When Pt3CuSn4 [P-3m1] is calculated with r2SCAN, the volumetric mass density is 11.73 g/cm³, the E_compound − E_competing phases is 15 meV per atom, the E_coh is 4.70 eV per atom and the N(EF) is 0.39 per eV per atom. We ran r2SCAN on Al2(B3O7)(OH) [Pnma] and found that its ΔHf is -2.69 eV per atom. When Li2LuBiTe4(111) surface [P2/m] is calculated with r²SCAN+rVV10, the surface formation energy is 0.44 J/m2. When YInO3 [Pnma] is calculated with r2SCAN, the ΔHf is -2.82 eV per atom. When Ir2Sn3 [P63/mmc] is calculated with r2SCAN, the atomic volume is 20.7 A^3/atom. We ran r2SCAN on Li3Y4Mg29 [P3m1] and found that its bulk modulus K is 36 GPa. We ran r2SCAN on anatase-type SnO2(213) surface and found that its surface formation energy is 1.28 J/m2. We ran r2SCAN on Mo2GeB2 [Pmmn] and found that its bulk modulus K is 213 GPa. We ran HSE06 on MgPH [Pnma] and found that its computed Eg (direct) is 3.14 eV and its volumetric mass density is 1.65 g/cm³. We ran HSE06 on Ba3Ca2CuV3O13 [P63/m] and found that its computed bandgap energy is 3.96 eV. When KSc8Ta4C8Cl8 [R-3m] is calculated with r2SCAN, the net spin moment is 0.00 Bohr magnetons per atom. We ran r2SCAN on CuPdVO6 [P21212] and found that its largest local moment is 0.87 μB, its saturation magnetization is 0.00 T, its abs(P(EF)) is 0.00 % and its energy of the lowest non-ferromagnetic order relative to the ferromagnetic state is -80.5 meV per magnetic atom. When Cd3Te2Cl2 [P42/nmc] is calculated with r²SCAN+rVV10, the volumetric mass density is 5.22 g/cm³, the E_compound − E_competing phases is 35 meV per atom and the E_coh is 2.51 eV per atom. We ran r2SCAN on TaMoO4(001) surface [Pbcn] and found that its Ead (intact H2, r2SCAN) is -0.38 eV. We ran HSE06 on Lu3YO6 [Ia-3] and found that its computed Eg (direct) is 5.53 eV. When Hf5Re12Os12 [I-43m] is calculated with r2SCAN, the net spin moment is 0.00 Bohr magnetons per atom.